Calculated properties

hybrid DFT (HSE06) predicts that Cu<sub>2</sub>BeGeSe<sub>4</sub> (I-42m) has a computed direct band gap of 0.88 eV, a computed band gap including spin-orbit coupling of 0.75 eV, a mass per unit volume of 5.33 g/cm^3 and a formation energy with respect to competing phases of 24 meV atom⁻¹.
r2SCAN+rVV10 gives CdBeS2 (Pna21) a K<sub>0</sub> of 79 GPa.
DFT (r2SCAN) gives the CsCl-type TmIr(111) surface a surface energy γ of 1.90 J m-2.
r2SCAN, against HSE06's band edges predicts that the calcium interstitial (Ca<sub>i</sub>) in spinel magnesium orthogermanate has a defect donor level below the conduction band edge of 1.98 eV and an ionization energy of the deepest defect level, measured from the nearer band edge of 2.07 eV.
RPA on RPBE's orbitals, for r2SCAN's lowest face predicts that MoAl (P4/nmm) has an E<sub>surf</sub> (RPA) of 1.33 J m-2.
the study of adsorption in HSE06+D4 (starting from r2SCAN's structures) predicts that the (03-1) surface of In5SnSb3Te (P1) (remark: on one of two sides that nearly tie) has an adsorption energy ΔE_H calculated with HSE06+D4 of 0.43 eV.
r2SCAN+rVV10 predicts that Pb2Se5 (P1) has a mass per unit volume of 6.95 g/cm^3, a formation energy with respect to competing phases of 88 meV atom⁻¹ and an atomisation energy per atom of 3.11 eV per atom.
RPBE predicts that the La<sub>2</sub>Pd<sub>3</sub>Sn<sub>5</sub>(101) surface (Ibam) has a H adsorption energy (RPBE) of 0.17 eV.